r2SCAN+rVV10 predicts that AlCl3 adsorbed on Si(111), with one OH on each top Si atom (coverage 0.87 per nm², intact) (remark: not checked against measurements; an idealized termination) has an adsorption energy (against half a free Al2Cl6 molecule) of -1.21 eV.
HSE06-D3(BJ)//r2SCAN+rVV10 predicts that the reaction AlCH3(g) → AlCH3* (adsorption of a growth species) on GaN(0001) with adsorbed H (H-covered to 0.75 monolayer, 1.05 nm² periodic surface cell) (remark: not checked against measurements) has an adsorption energy (negative if bound) of -3.03 eV.